Computed values

Within PBE0-D3(BJ), gaseous HfCl3(NSi2H6) (NSi2H6: disilylamido) is found to have a molecular dipole moment of 2.03 D, an energy of the highest-lying occupied molecular orbital of -8.37 eV, a calculated HOMO–LUMO gap of 6.73 eV, a vibrational zero-point energy of 157.3 kJ mol⁻¹, a standard molar entropy S°_m(298 K) of 482 J/(mol K) and a wavenumber of the strongest IR-active mode in the harmonic approximation of 924 cm-1.
Within ωB97M-V//ωB97X-D3(BJ), formation of rearranged V(CF<sub>3</sub>)Cl<sub>2</sub>⁺ from V(CF<sub>3</sub>)Cl<sub>3</sub>⁺ by Cl-atom loss in the gas phase (remark: not checked against measurements) is found to have a 0 K dissociation energy of 1.69 eV.
Within r2SCAN+rVV10, O-deficient Sn-doped monoclinic ZrO<sub>2</sub> (P21/c), 3.12% of cations replaced by Sn and 1.56% of O sites vacant without charge compensation (0 GPa, Zr<sub>31</sub>SnO<sub>63</sub> quasirandom supercell, single configuration) is found to have a CN_eff(Sn) of 5.2, a mean bond distance of Sn to its bonded neighbours of 2.267 Å, a CN_eff(Zr) of 6.7, a mean bond distance of Zr to its bonded neighbours of 2.140 Å, a CN_eff(O) of 3.4 and a mean bond distance of O to its bonded neighbours of 2.142 Å.
gaseous AsH2(NH2) (name: aminoarsine) was studied in ωB97X-D3(BJ), where its zero-point vibrational energy equals 1.149 eV, its lowest harmonic frequency equals 289 cm-1 and its largest harmonic wavenumber equals 3667 cm-1.
Within r2SCAN+rVV10, interstitial C at the coincidence interface of tetragonal MoSi2(110) with two sheets of graphene (most stable interstitial site, one solute atom per 0.71 nm², matched at 4:13 surface cells, rotated by 13.9°, graphene strained by 2.1% and 1.8%) (remark: not checked against measurements; an idealized interface, with no sites tried inside the graphene) is found to have an E<sub>seg</sub> relative to a bulk MoSi<sub>2</sub> interstitial site (negative = bound) of -4.03 eV.
atomic Al adsorbed on Al/Sc-terminated Al3Sc(111) precovered with 9.5 C per nm² (1.16 nm² cell) was studied in r2SCAN+rVV10//rev-vdW-DF2 (remark: the same calculation in rev-vdW-DF2 missed its lab check on clean surfaces; the surface itself rearranges; the layer rearranges into a lower form than its reference; may include a further rebuilding of the surface), where its formation energy relative to Al(s) equals 0.19 eV and its change in E<sub>ads</sub> with respect to the pristine surface (positive = less strongly bound) equals 0.15 eV.
Dicarbonyl(cyclopentadienyl)(ethyl)ruthenium adsorbed on amorphous WO3 with 4.1 OH per nm² (a model of tungsten's native oxide) (1.46 nm² cell) was studied in r2SCAN+rVV10 (remark: one patch of a glass that a learned potential made), where its Δμ<sub>z</sub> of the cell on adsorption, with z along the outward normal and positive meaning positive end outward equals 0.40 e Å, its zero-point energy correction to the adsorption energy equals 0.03 eV and its entropy change on adsorption (harmonic approximation, 250 °C, 1 bar) equals -195 J/(mol K).
the gas-phase reaction BiCl2(NMe2) → BiCl2 + NMe2 was studied in a collision-limit estimate on PBE0-D3(BJ) (remark: not checked against measurements), where its upper limit of log10 k∞ (k∞ in s⁻¹) at 200 °C equals -0.5, its upper limit of log10 k∞ (k∞ in s⁻¹) at 300 °C equals 2.9 and its upper limit of log10 k∞ (k∞ in s⁻¹) at 400 °C equals 5.3.
a stack of α-In2Se3-type In2S3 (fourfold side up), α-In2Se3-type In2S3 (fourfold side up) and α-In2Se3-type In2S3 (fourfold side down) (bottom to top) in AcBbA BaCcB CaAbC stacking (site order: bottom to top, uppercase = anion) was studied in HSE06-D3(BJ) on r2SCAN+rVV10 geometries (remark: not checked against measurements; rough, as the gap is nearly or fully closed), where its electrostatic potential difference (vacuum above minus vacuum below) equals 1774.6 mV and its OOP 2D polarization (positive when pointing up) equals 15.713 pC/m.
Within PBE0-D3(BJ)//ωB97X-D3(BJ), an intermediate of the gas-phase silylation Pt(CH3)2(cod) + Si2H6 → Pt(SiH3)(CH3)(cod) + SiH3CH3 (singlet, whose only reacting bonds are the old Pt-C and the new Pt-Si; cod: 1,5-cyclooctadiene) (remark: not checked against measurements) is found to have a relative enthalpy at 298 K (vs. separated reactants) of -36.2 kJ mol⁻¹.
Within B2GP-PLYP-D3(BJ)//ωB97X-D3(BJ), the gas-phase dissociative ionization e⁻ + Ru(C2Me2)(CO)3 → Ru(C2Me2)(CO)2⁺ (rearranged) + CO + 2 e⁻ (C2Me2: 2-butyne) (remark: not checked against measurements) is found to have a minimum energy thermochemically required for the reaction at 0 K of 9.10 eV.
Within rev-vdW-DF2, TiF<sub>3</sub>* → TiF<sub>2</sub>* + F* on the Si-terminated C54-TiSi<sub>2</sub>(111) surface (remark: this method puts whole depositions too far uphill) is found to have a reaction energy E<sub>rxn</sub>, non-interacting separate adsorbates of 0.31 eV.